Relaxed structures from a DFT study of these cases:
- the reaction InCl3(PEt3)* + PEt3(g) → InCl3(PEt3)2* at a top In atom (originally bonded to 5 O) on bare bixbyite In2O3(111)
- the reaction InCl3(PEt3)2* + 3 H* (on O) → In vacancy holding 3 H + InCl3(PEt3)2(g) at a top In atom (originally bonded to 5 O) on bare bixbyite In2O3(111)
- the reaction In* + 3 HCl(g) + 2 PEt3(g) → In vacancy holding 3 H + InCl3(PEt3)2(g) at a top In atom (originally bonded to 5 O) on bare bixbyite In2O3(111)
- the etch reaction 1/2 In2O3(s) + 3 HCl(g) + 2 PEt3(g) → InCl3(PEt3)2(g) + 1.5 H2O(g) of bulk In2O3 (Ia-3)
- a top In atom (originally bonded to 5 O) carrying 3 Cl and 1 PEt3 (the surface has 3 H on its O atoms) on bare bixbyite In2O3(111)
- a top In atom (originally bonded to 5 O) carrying 3 Cl and 2 PEt3 (the surface has 3 H on its O atoms) on bare bixbyite In2O3(111)

They can include metastable forms and reference structures, such as a clean host or a free molecule. Learned potentials proposed many of the starting structures, and made any amorphous part.

A slab (C12Cl3H33In48O72P2), relaxed in r2SCAN+rVV10 with the first 40 atoms held:
170
Lattice="14.3236 0 0 -7.1618 12.4046 0 0 0 27.5" pbc="T T F"
O -0.072 6.263 6
O 1.769 9.211 6
O -1.705 9.331 6
O 3.417 6.011 6.369
O -3.668 6.436 6.37
O 0.243 12.359 6.369
O 10.505 0.03 6.508
O 8.788 2.981 6.468
O 1.933 3.287 6.508
O 5.347 3.3 6.468
O 7.343 6.12 6.468
O 9.039 9.083 6.508
In -0.003 8.268 6.784
In 6.966 1.944 6.857
In 9.152 5.06 6.857
In 5.36 5.396 6.857
In -1.804 5.543 6.966
In 3.259 8.071 6.965
In -1.463 11.191 6.966
In 10.611 2.016 7.104
In 3.6 2.203 7.105
In 1.517 5.307 7.093
In 7.267 8.181 7.105
In -3.327 8.433 7.094
In 1.802 11.065 7.093
In 0.326 2.225 7.333
In -5.4 11.005 7.333
In 5.066 11.575 7.333
O 1.904 0.682 7.372
O 12.775 1.308 7.37
O 6.798 10.41 7.373
O 5.116 0.781 7.595
O 11.085 4.04 7.595
O 5.277 7.579 7.595
O -0.346 4.232 7.854
O 3.665 9.989 7.854
O -3.326 10.585 7.854
O 1.596 7.308 8.069
O -1.633 7.364 8.07
O 0.03 10.133 8.069
O 7.242 2.187 8.943
O 8.773 5.157 8.937
O 5.428 5.063 8.972
O 10.527 1.808 9.219
O 3.481 2.376 9.248
O 7.474 8.206 9.233
O 1.964 4.839 9.402
O -3.921 8.306 9.365
O 1.969 11.624 9.357
O 0.301 1.984 9.467
O -5.581 11.14 9.481
O 5.277 11.679 9.473
In 10.527 3.99 9.726
In 2.053 0.836 9.803
In 5.369 1.321 9.788
In 12.575 1.364 9.829
In 5.576 7.117 9.762
In 6.845 10.217 9.807
In 0.005 4.137 9.967
In 7.134 4.134 9.965
In -3.553 10.333 9.976
In 3.565 10.33 9.98
In 8.723 1.138 10.146
In 1.75 6.893 10.104
In 8.964 6.971 10.146
In -2.048 7.444 10.12
In 0.288 10.441 10.123
In 3.823 4.234 10.323
O -0.29 6.27 10.455
O 1.886 8.975 10.494
O -1.594 9.55 10.512
O -1.942 3.403 10.574
O 5.178 9.03 10.591
O -3.242 12.379 10.616
O 6.832 0.064 10.737
O 10.809 5.869 10.678
O 3.791 6.445 10.763
O 8.883 3.255 10.941
O 5.568 3.104 11.023
O 7.096 6.085 10.996
O 1.646 0.973 11.859
O 12.698 0.975 11.889
O 7.122 10.557 11.856
O 0.276 4.05 12.098
O -3.78 10.113 12.148
O 3.477 10.684 12.112
O 9.137 0.745 12.236
O 9.206 7.531 12.318
H 6.437 2.56 12.394
O 3.166 4.249 12.438
O -1.968 7.513 12.378
O 0.302 10.259 12.456
In -0.375 6.053 12.601
O 1.47 7.006 12.644
In 2.055 9.126 12.641
In -1.757 9.603 12.715
In 10.721 6.077 12.802
In 5.334 9.606 12.85
In -3.854 12.226 12.766
In 7.202 0.022 12.852
In -1.548 2.976 12.861
In 3.55 6.27 12.872
In 8.621 9.512 12.939
In 11.046 0.19 13.02
In 1.748 2.795 12.974
In 9.033 2.899 12.999
In 14.301 0.031 13.092
In 7.415 6.42 13.052
O 6.972 2.191 13.155
H 5.473 4.645 13.231
O -1.968 4.983 13.467
O 8.967 4.996 13.479
O 3.783 8.251 13.457
H 4.236 2.187 13.632
O 10.906 2.262 13.649
O 5.51 5.554 13.571
O 6.939 8.375 13.625
O -1.876 11.744 13.666
O 3.438 1.686 13.851
O -5.478 11.385 13.894
O 5.41 11.463 13.949
O 0.058 2.007 13.96
H 6.639 3.17 15.078
Cl -1.58 9.022 15.139
H -4.359 9.538 15.194
Cl 1.005 11.975 15.15
H 1.915 0.592 15.522
H 8.036 2.406 15.784
H 3.423 2.826 15.759
H 4.524 4.202 15.829
In -1.649 11.682 15.859
C 7.134 2.975 16.03
H 8.424 9.809 16.011
H 8.17 4.844 16.117
C -4.827 9.679 16.171
H 7.12 11.581 16.192
C 3.885 3.55 16.43
C 1.818 0.247 16.548
H 9.457 7.564 16.518
H -0.236 0.834 16.717
C 7.486 4.274 16.749
P -4.15 11.286 16.782
H 3.1 4.168 16.87
H 6.604 4.891 16.924
C -6.8 12.337 16.867
P 6.071 1.803 16.953
C -4.53 8.462 17.042
H 2.194 1.053 17.189
H -3.462 8.351 17.233
C 4.674 2.852 17.531
H 7.983 4.101 17.705
H 9.031 1.824 17.797
H 8.512 0.137 17.884
H 7.384 11.999 17.896
H 9.267 8.5 17.995
Cl -0.8 10.702 17.954
H 4.022 2.216 18.134
H 5.109 3.584 18.218
C 8.444 1.107 18.372
C 6.993 1.546 18.526
C -4.135 11.029 18.601
H -3.427 10.223 18.792
H -5.134 10.668 18.868
H 6.444 0.8 19.102
H 6.931 2.495 19.068
H 4.387 0.201 19.172
H 2.676 0.655 19.315
H 8.901 1.02 19.359
C -3.769 12.246 19.434
H -3.748 11.979 20.493
